Computed values

r²SCAN-D4/SMD//B3LYP-D4 gives OH⁻-mediated Al–N bond breaking in aqueous [Al(OH)3–NH2]⁻ (cluster model for AlN under alkaline conditions) (hydrolysis reaction, 3 additional explicit waters, etchant concentration 1 mol/L) (remark: this method missed its lab check; continuum solvation is poor at so high a charge; includes the metal's uptake of water; the metal may hold too few waters) a ΔG(separated reactants → reactant complex) at 25 °C of -16.4 kJ mol⁻¹, a ΔGTS relative to the free reactants for Al–N bond scission at 25 °C of -8.5 kJ mol⁻¹ and a ΔG of the product complex vs. separated reactants (25 °C) of -36.3 kJ mol⁻¹.

transition-state theory on rev-vdW-DF2//r²SCAN+rVV10 gives the reaction C4H7O* → C3H7* + CO* at a full inhibitor layer of butanoic acid (bound by nPrCOOH → C4H7O* + O* + ½ H2; 4.0 per nm²) on pristine W(110) (lateral cell area: 1.48 nm²) (remark: r2SCAN+rVV10 missed its lab check on layers' densities and losses; the products may lie far above their lowest places) a common logarithm of the rate coefficient for the reverse process (per second) at 250 °C of 12.4.

ωB97X-D3(BJ) predicts that gaseous IrO2Br (name: bromodioxoiridium) has a harmonic normal-mode frequency no. 1 of 6 counted from the lowest of 157 cm⁻¹, a harmonic normal-mode frequency no. 2 of 6 counted from the lowest of 216 cm⁻¹, a harmonic normal-mode frequency no. 3 of 6 counted from the lowest of 261 cm⁻¹, a harmonic normal-mode frequency no. 4 of 6 counted from the lowest of 314 cm⁻¹, a harmonic normal-mode frequency no. 5 of 6 counted from the lowest of 1045 cm⁻¹ and a harmonic normal-mode frequency no. 6 of 6 counted from the lowest of 1102 cm⁻¹.

ωB97X-D3(BJ) predicts that gaseous CO2⁻ (doublet, anion of: carbon dioxide) (remark: the ion is at best metastable) has a zero-point vibrational energy of 0.230 eV.